When O2 adsorbed on O-precovered Rh(211) with 7.5 O atoms per nm² (1.07 nm² cell) is calculated with r²SCAN+rVV10//rev-vdW-DF2 (remark: the same calculation in rev-vdW-DF2 missed its lab check on clean surfaces; an adsorbed state may be short-lived; it may split as it lands; the slab's lower magnetic state isn't used), the E_ads − E_ads(clean surface), positive if weaker is 0.99 eV. When an O atom (bonded to 1 In and 2 Ga; 3.71 Å from the defect) at an O vacancy (charge +2; the missing O was bonded to 1 In and 2 Ga; nearest metals Ga at 2.1 Å, Ga at 2.3 Å, In at 3.2 Å, In at 3.4 Å and Ga at 3.5 Å) in amorphous In-Ga-Zn-O (In:Ga:Zn = 1:2:1) is calculated with r²SCAN (remark: such values missed their lab check; a learned potential made the glass; the structure isn't a minimum in HSE06; includes a lasting rearrangement of the glass), the ¹⁷O C_Q is 5.26 MHz and the electric-field-gradient (EFG) asymmetry η is 0.74. When Fe on Si's site in 3C-SiC (F-43m) (net spin 4 μB at charge 0 and 5 μB at charge -1) is calculated with HISS (remark: such barriers missed their lab check, and real ones can be far lower), the classical barrier to electron trapping by the defect in charge state 0, from configuration-coordinate curves is 1.28 eV, the Marcus activation energy for electron capture by the defect in charge state 0 is 1.42 eV and the non-radiative hole-capture barrier by Marcus theory, starting from charge state -1 is 0.48 eV. When an O atom (neighbours Ga at 1.87 Å (which has 4 O), Ga at 1.90 Å (4 O), Ga at 2.03 Å (4 O); 2.38 Å from the defect) at an O vacancy (charge 0; the missing O was bonded to 1 In and 2 Ga; nearest metals Ga at 1.4 Å, In at 1.7 Å, Ga at 2.6 Å, Ga at 3.5 Å and Ga at 3.5 Å) in amorphous In-Ga-O with In:Ga = 1:5 is calculated with r²SCAN ΔSCF (remark: not checked against measurements; a learned potential made the glass; includes a lasting rearrangement of the glass), the oxygen 1s core-level binding energy minus its mean value in the film without defects is -0.13 eV. We ran transition-state theory on PBEsol with r²SCAN+rVV10's prefactor on Hf/W(110) (single adatom) (remark: the same calculation in r2SCAN+rVV10 missed its lab check on barriers) and found that its single-path hopping rate in the most favorable direction at 25 °C is 1500 s⁻¹, its single-path hopping rate in the most favorable direction at 100 °C is 93000 s⁻¹, its single-path hopping rate in the most favorable direction at 250 °C is 1e+07 s⁻¹ and its single-path hopping rate in the most favorable direction at 400 °C is 1.4e+08 s⁻¹. When the band of the symmetric N-H stretch of weakly hydrogen-bonded NH2 bonded to two Hf (one mode per cell) at the reacting site after the step N-H* + MoO2Cl2 → N-MoO2Cl* + HCl on aminated monoclinic-phase HfO2(001) surface with 3.8 nm⁻² bridging NH2 plus 3.8 nm⁻² bridging OH (1.1 nm² cell) is calculated with r²SCAN+rVV10 (remark: the product may have lower forms), the bond length averaged over the stretching bonds is 1.017 Å, the axial component of the bond's Cartesian interatomic force constant is 39.7 eV/Å² and the hydrogen-to-chlorine distance in the hydrogen bond is 2.44 Å. When interstitial Rh in beta-Si3N4 (P63/m) (charge +1, spin 1, about S6 symmetry, nucleus: Si with 4 N at 1.71 to 1.76 Å, 2.81 Å from the atom with the most spin, mean of 6 alike) is calculated with HSE (remark: the isotropic part lacks core polarization), the ²⁹Si principal hyperfine coupling constant (smallest in magnitude) is -0.43 MHz, the intermediate-magnitude principal value of the ²⁹Si hyperfine tensor is 1.23 MHz and the largest-magnitude principal value of the ²⁹Si hyperfine tensor is 1.26 MHz. When the 11 non-hydroxyl O atoms (those within 4 Å of the defect) at interstitial H (charge +1; as a hydroxyl; nearest metals Zn at 2.5 Å, In at 2.6 Å, Zn at 2.6 Å, Zn at 2.6 Å and In at 3.0 Å) in amorphous In-Zn-O with In:Zn = 1:2 is calculated with r²SCAN (remark: not checked against measurements; a learned potential made the glass; includes a lasting rearrangement of the glass; without the cell's charged background, about 0.2 eV higher per unit of positive charge), the average initial-state O 1s core-level binding energy shift relative to the same atoms in the defect-free structure is -0.01 eV. We ran r²SCAN + Kubo-Greenwood on PBEsol geometries on randomly placed Cl atoms on Si sites in NiSi (Pnma) (6.2 per 100 lattice sites, or 12% of the Si sites, atoms at rest, averaged over directions) and found that its ρ_0 is 146 uOhm cm and its ratio of residual resistivity ρ_0 to defect content is 23 μΩ cm per % of sites. We ran binary-encounter-Bethe (BEB) theory on G0W0 levels//ωB97X-D3(BJ) on gaseous Zn(iBu) (name: isobutylzinc) (remark: this method missed its lab check) and found that its maximum total electron-impact ionization cross section is 15.3 Å². When the reaction CuI* + Al* → AlI* + Cu* on Al-terminated θ-CuAl2(001) precovered with 15.7 Al per nm² (1.46 nm² cell) is calculated with harmonic transition-state theory on r²SCAN+rVV10//rev-vdW-DF2 (remark: the same calculation in rev-vdW-DF2 missed its lab check on clean surfaces' barriers; the surface itself rearranges; an adsorbed state may be short-lived; the barrier may be too low, as DFT didn't follow the whole path; DFT didn't follow the whole path), the log10 of the reverse rate constant in s⁻¹ at 300 °C, per site at unit coverages is 7.2. When Janus 2H MoSSe monolayer (no substrate) with substitutional Ti_Mo is calculated with rev-vdW-DF2 (remark: such values missed their lab check), the (-1/-2) thermodynamic transition level above the valence band edge is 1.56 eV, the (-1/-2) thermodynamic transition level below the conduction band edge is 0.05 eV and the ε(-1/-2) vs. vacuum is -4.30 eV. We ran HSE on Mn on Zr's site in HfZrO4 (Cmmm) (remark: this method missed its lab check on levels) and found that its emission linewidth at 300 K for hole capture by the -2 charge state is 0.78 eV. When a C atom (bonded to H, 2 C and Ru; C-C 1.42 to 1.44 Å, C-Ru 2.24 Å; one of 5 alike) of intact adsorbed RuCp2 on Ir(111) (clean surface) (coverage 0.98 per nm²) is calculated with r²SCAN+rVV10 (remark: partly dissociated, with a bond stretched by over 18%; at best metastable, as a reacted form is lower), the internuclear distance of the carbon-hydrogen bond is 1.08 Å and the z coordinate relative to the highest non-hydrogen atom of the slab without adsorbate is 4.3 Å. We ran ωB97X-D3(BJ) on gaseous RuH(GeH3)(dmbd)(CO)2 (dmbd: 2,3-dimethylbutadiene) and found that its electric dipole moment is 3.03 D. We ran r²SCAN+rVV10 on α-cristobalite SiO2(101), reconstructed and bearing NH2, with 1.2 HF nm⁻² adsorbed (1.63 nm² cell) (remark: the surface is metastable, as it has a lower form) and found that its mean Bader charge before the modification, lifted surface N bonded to 1 H of the added atoms is -1.60 e and its post-modification mean Bader charge, lifted surface N bonded to 1 added H is -1.10 e. We ran ωB97M-V//ωB97X-D3(BJ) on the gas-phase reaction SiH(CH3)3 + PH3 → CH3SiH(CH3)PH2 + CH4 and found that its Eckart tunnelling correction κ for the highest-energy TS at 100 °C is 2.6, its Eckart tunnelling correction κ for the highest-energy TS at 200 °C is 1.7, its Eckart tunnelling correction κ for the highest-energy TS at 300 °C is 1.4 and its Eckart tunnelling correction κ for the highest-energy TS at 400 °C is 1.3. When gaseous Ga(iPr) (name: isopropylgallium) is calculated with binary-encounter-Bethe (BEB) theory on G0W0 levels//ωB97X-D3(BJ) (remark: not checked against measurements), the ⟨σ_ion v⟩ for Maxwellian electrons at kT_e = 2 eV is 8.2e-16 m³/s, the ⟨σ_ion v⟩ for Maxwellian electrons at kT_e = 3 eV is 4.6e-15 m³/s, the ⟨σ_ion v⟩ for Maxwellian electrons at kT_e = 5 eV is 2.3e-14 m³/s and the ⟨σ_ion v⟩ for Maxwellian electrons at kT_e = 10 eV is 1e-13 m³/s. When a 6-layer stack of BN in Ab Bc Ab Bc Ca Ab stacking (sites lettered from the bottom, anions in capitals) is calculated with LDA (remark: not checked against measurements; the LDA lacks long-range dispersion), the layer-layer binding energy per vdW interface is 10.28 meV/Å². We ran HSE06 on r²SCAN geometries on an In atom (neighbours O at 2.11, 2.15, 2.23, 2.23, 2.29 and 2.36 Å; nearest metal Ga at 3.15 Å; 3.82 Å from the defect) at an O vacancy (charge +2; the missing O was bonded to 1 In, 1 Ga and 1 Zn; nearest metals Ga at 1.9 Å, Zn at 2.0 Å, In at 2.6 Å, Ga at 3.3 Å and Ga at 3.3 Å) in amorphous In-Ga-Zn-O (In:Ga:Zn = 2:1:2) (remark: such values missed their lab check, which had only other elements; a learned potential made the glass; includes a lasting rearrangement of the glass) and found that its ¹¹⁵In NMR quadrupolar coupling parameter C_Q is -142 MHz and its electric-field-gradient (EFG) asymmetry η is 0.65. We ran r²SCAN on In at the Σ13 (31-40)[0001] symmetric tilt grain boundary in hcp Ru (substituting for Ru 2.2 Å from the boundary plane, one solute atom per 0.83 nm²) (remark: this method missed its lab check) and found that its segregation energy relative to a substitutional site in bulk Ru (negative = favorable segregation) is -0.72 eV. We ran r²SCAN on the oxygen-vacancy pair (O_i–Va_Al) in Al4Ca (I4/mmm, No. 139) (vacancy on the 4d Al site) (remark: not checked against measurements) and found that its E_f − E_f,min for O sites, Al-rich limit bounded by zero native defect formation energy is 0.40 eV, its E_f − E_f,min for O sites, Ca-rich limit bounded by zero native defect formation energy is 0.00 eV and its E_f − E_f,min for O sites at mid-range chemical potentials is 0.04 eV. We ran r²SCAN on an O atom (bonded to 2 In and 2 Zn; 2.57 Å from the defect) at an O vacancy holding one H (charge -1; as H on metal; the missing O was bonded to 2 In and 1 Zn; nearest metals In at 1.5 Å, In at 1.8 Å, Zn at 2.1 Å, Ga at 3.3 Å and Zn at 3.5 Å) in amorphous InGaZnO4 of low density (5.24 g/cm³) (remark: such values missed their lab check; a learned potential made the glass; it may ionize in a larger cell; metals trap two of the electrons, and in HSE06 such forms are almost never as stable as charge +1) and found that its ¹⁷O C_Q is -2.27 MHz and its electric-field-gradient (EFG) asymmetry η is 0.85. We ran r²SCAN-D4//ωB97X-D3(BJ) on the gas-phase dissociative ionization e⁻ + V(NtBu)H3 → V(NtBu)H2⁺ (rearranged) + H + 2 e⁻ (remark: not checked against measurements) and found that its thermochemical reaction threshold ΔE(0 K) is 8.67 eV.